CCSD(T)//PBE0-D3(BJ) predicts that the gas-phase reaction Si5H12 + NH3 → Si(SiH3)3(NH2) + SiH4 (remark: not checked against measurements; the barrier from the reactants' complex may be much higher) has an activation enthalpy at 298 K (one step, from separated reactants) of 174.8 kJ/mol. r²SCAN predicts that the junction of two (111)-oriented face-centered cubic copper crystals separated by 7 atomic planes of (110)-oriented body-centered cubic molybdenum (bottom-to-top order, 10:8:10 commensurate interface supercell (surface cells per layer), max. strain 1.1%, layer-to-layer twist of close-packed rows 6°, then 6°, top and bottom electrodes aligned) (remark: an idealized interface) has a net Bader charge per area of the lower Cu of -2.2 e/nm², a net Bader charge per area of the Mo of 4.5 e/nm² and a net Bader charge per area of the upper Cu of -2.2 e/nm². HSE gives an O_i center in m-HfO2 (charge -1, spin 1/2, about C1 symmetry, nucleus: O with 3 Hf at 2.04 to 2.14 Å, 2.51 Å from the atom with the most spin) (remark: this charge is never the stable one) a net p spin on the atom (in its PAW sphere) of 0.028 electrons. LC-ωPBE-D3(BJ)/SMD//B3LYP-D4 with no outer waters predicts that the aqueous conversion of [Cu(C2H5O7P2)(OH)(H2O)2]²⁻ (square pyramidal, doublet, ligand bound by 2 phosphoryl O, protonated at alcohol O and phosphoryl O) to [Cu(C2H5O7P2)(OH)(H2O)2]²⁻ (square planar, doublet, ligand bound by 1 phosphoryl O, protonated at alcohol O and phosphoryl O) (ligand, in any protonation state: 1-hydroxyethane-1,1-diphosphonate) (remark: not checked against measurements) has a standard Gibbs energy change at 25 °C of 16.8 kJ/mol. CCSD(T)//ωB97X-D3(BJ) gives the gas-phase ion-pair formation e⁻ + Mo(O)Et → MoO⁻ + C2H5⁺ + e⁻ (remark: not checked against measurements; some of this molecule's thresholds have a large triples correction; a ground state's spin is unsure) a thermochemical threshold energy at 0 K of 9.59 eV. PBEsol + Landauer transport predicts that the Ta-terminated rock-salt TaN(111) / fcc Ir(111) junction (listed from the bottom up, matched at 3:4 surface cells, strained by up to 0.5%, each crystal's close-packed rows turned from the last one's by 30°) (remark: the same calculation in r2SCAN missed its lab check on sharp joins of pure metals; an idealized interface) has a specific resistance of 0.919 fΩ m², a mean electron reflection probability (incident from the lower TaN) of 59.8 %, a mean electron reflection probability (incident from the upper Ir) of 64.5 % and a Landauer conductance per area of 0.6763 ×10¹⁵ S/m². r²SCAN+rVV10 predicts that ZnO, layered hexagonal structure, planar layers (constrained) (epitaxial constraint: wurtzite-phase (0001), biaxial strain +1%) (remark: not checked against measurements) has a lattice constant a of 3.258 Å and a lattice constant c of 4.751 Å. PBEsol on r²SCAN+rVV10 geometries gives La in place of Hf at the 180° domain wall on (010) in polar orthorhombic (Pca21) HfO2 (with the tetragonal pattern reversed and the polar layers in register, which is locally Pbca, charge -1, defect at (0, 0, 0) of the non-polar parent's cell, one defect per 53 Å² of wall) (remark: not checked against measurements; uncorrected for its images' field, which can attract the wall) a binding energy to the wall (positive if they attract) of 0.073 eV and a size of its energy difference between the two domains of 0.001 eV.